Formula & Space group & System & Theory & Remark & Highest-frequency Γ mode without LO–TO splitting [cm^-1] \\
\hline
ordered Sc$_2$Hf$_{0.5}$Ti$_{0.5}$Co$_3$ & I4/mmm & - & PBEsol & without LO-TO splitting & 300 \\
MoVSe4 & P-6m2 & - & HSE06+D3(BJ) & without LO-TO splitting & 392 \\
Nb$_2$TiMo & Fm$\bar{3}$m & - & HSE06 & without LO-TO splitting & 231 \\
Pd$_5$ZnAs & P4/mmm & lattice fixed to that of Pd$_5$ZnP & r2SCAN & without LO-TO splitting & 264 \\
Si$_2$Ge$_3$C & Cm & - & r2SCAN & without LO-TO splitting & 721 \\
CuPt & P4/mmm & - & PBEsol & without LO-TO splitting & 240 \\
MgHg$_2$BeTe$_4$ & P$\bar{4}$m2 & - & r2SCAN & without LO-TO splitting & 415 \\
As$_2$Ga$_2$AlSb$_5$ & R3m & - & PET-OMAD-S (machine-learned potential) & without LO-TO splitting & 323 \\
Ca$_2$RuIrGaSi & Pmm2 & sheared by +6.75% between the [010] and [100] axes & PBEsol & without LO-TO splitting & 366 \\
Pd2AuSn2 & P-3m1 & - & BEEF-vdW & without LO-TO splitting & 159 \\
RbBa$_2$TaO$_5$ & Immm & ε$_{biax}$ = +1.6% in the (010) plane & r2SCAN+D3(BJ) & without LO-TO splitting & 678 \\
Pt$_2$NiRu$_5$ & I4/mmm & - & PET-OMat-S (machine-learned potential) & without LO-TO splitting & 208 \\
Rb$_2$TeS$_2$ & Cmc2$_1$ & - & PBEsol & without LO-TO splitting & 317 \\
Sc$_3$CdGa$_2$ & P4/mmm & - & PBEsol & without LO-TO splitting & 229 \\
ordered CdGe$_{0.5}$Si$_{0.5}$P$_2$ & I$\bar{4}$ & - & r2SCAN & without LO-TO splitting & 462 \\
Ta$_2$MoN$_3$ & R32 & - & r2SCAN & without LO-TO splitting & 580 \\
hexagonal Fe$_3$Sn & - & +1% [1$\bar{1}$00] uniaxial strain, lateral dimensions fixed & PET-OMat-S (machine-learned potential) & without LO-TO splitting & 261 \\
BaY$_2$O$_4$ & Fd$\bar{3}$m & ε$_{biax}$ = +2.25% in the (110) plane & PBEsol & without LO-TO splitting & 541 \\
Cs$_2$YbCl$_4$ & I4/mmm & ε$_{biax}$ = -0.75% in the (001) plane & SevenNet-0+D3(BJ) (machine-learned potential) & without LO-TO splitting & 248 \\
Bi4As2S3 & P-3m1 & - & r2SCAN+D3(BJ) & without LO-TO splitting & 247 \\
Cs$_2$K$_3$LiF$_6$ & C2 & - & r2SCAN & without LO-TO splitting & 407 \\
CsBeAs & P$\bar{6}$m2 & - & PET-MAD-S 1.6 (machine-learned potential) & without LO-TO splitting & 511 \\
ordered Sc$_{0.2}$In$_{0.8}$N & I$\bar{4}$m2 & - & PBEsol & without LO-TO splitting & 610 \\
Nb3RuCN2 & Imm2 & - & PBEsol & without LO-TO splitting & 700 \\